yttrium-doped HfO$_2$, antipolar orthorhombic phase (Pbca), 6.25% of cation sites doped, 1.56% of oxygen sites vacant as compensation, polar-phase (001) in-plane lattice, ε$_∥$ = +1%, this phase in its lowest-energy epitaxial orientation, single quasirandom Hf$_{30}$Y$_2$O$_{63}$ supercell by r²SCAN+rVV10 -> average Bader charge of Y 2.25 e, average Bader charge of Hf 2.73 e, average Bader charge of O -1.37 e